Calculated properties

Q: What does r²SCAN give for a 2D sheet of Bi2Se2Te (remark: doubtful: it includes the strain energy of another functional's geometry)?
A: The enthalpy of formation is -0.3 eV atom⁻¹.

Task: estimate the PBE result for trigonal ordered CuAl0.5In0.5O2 (space group P3m1) (superlattice, 1/1 stacking).
Answer: enthalpy of formation -1.2 eV atom⁻¹

Q: What does PBEsol give for Th2N2BrCl (space group P21/m) (2 + 2 superlattice)?
A: The enthalpy of formation is -2.2 eV atom⁻¹.

Task: estimate the LDA result for Janus SSeSn (remark: doubtful: it includes the strain energy of another functional's geometry).
Answer: enthalpy of formation -0.4 eV atom⁻¹

Q: What does PBEsol give for tetragonal CNZr2 (space group P4/nmm)?
A: The enthalpy of formation is -1.5 eV atom⁻¹.

Q: What does PBE give for trigonal AsCoNiP (space group P3m1) (superlattice, 1/1 stacking)?
A: The enthalpy of formation is -0.3 eV atom⁻¹.

Task: estimate the PBEsol+D3 result for chalcopyrite silver aluminium selenide (remark: doubtful: it includes the strain energy of another functional's geometry).
Answer: enthalpy of formation -0.6 eV atom⁻¹

Q: What does PBE give for monoclinic ordered KCl0.5I0.25Br0.25 (space group P2/m) (superlattice, 3/3 stacking)?
A: The enthalpy of formation is -1.9 eV atom⁻¹.

Q: What does PBE give for trigonal Cu3IrNiPt (space group P3m1) (superlattice, 2/2 stacking)?
A: The enthalpy of formation is 0.1 eV atom⁻¹.

Task: estimate the LDA result for a 2D sheet of HgPbTe2 (remark: doubtful: it includes the strain energy of another functional's geometry).
Answer: enthalpy of formation 0.0 eV atom⁻¹

Q: What does MACE-MPA-0 (machine-learned potential) give for orthorhombic KLaSb (space group Imm2)?
A: The enthalpy of formation is -0.5 eV atom⁻¹.

Q: What does SevenNet-l3i5 (machine-learned potential) give for 2H delafossite copper gallium oxide?
A: The enthalpy of formation is -1.3 eV atom⁻¹.

Q: What does SevenNet-0 (machine-learned potential) give for FeNiB2 (space group Pmc21)?
A: The enthalpy of formation is -0.3 eV atom⁻¹.

Q: What does WC give for trigonal MnPb2Se2Te (space group P3m1) (remark: doubtful: it includes the strain energy of another functional's geometry)?
A: The enthalpy of formation is -0.4 eV atom⁻¹.

Q: What does TPSS give for PbSiSnGe (space group Pm) (1 + 1 superlattice) (remark: doubtful: it includes the strain energy of another functional's geometry)?
A: The enthalpy of formation is 0.3 eV atom⁻¹.

Task: estimate the SevenNet-l3i5 (machine-learned potential) result for Sn2Pb2Se2TeS (space group P4/mmm) (2 + 2 superlattice).
Answer: enthalpy of formation -0.4 eV atom⁻¹